Simulation summary

At the r2SCAN+rVV10 level, one Cl2 molecule in amorphous phase of SiO₂ (at one cell's bottleneck, in a ring of 9 Si and 9 O atoms, centred 2.46 Å from the nearest atom of the undisturbed glass, closest contact Cl to O 2.85 Å) (remark: a learned potential made the glass) shows a hop distance over the barrier of 2.2 Å, a maximum net host-atom displacement Δr_max for the jump of 0.2 Å, an activation energy for that single hop out of the shallower well (coarser computational settings) of 0.18 eV and a barrier height of that single hop above the lower of its two minima, at coarser numerical settings of 0.36 eV.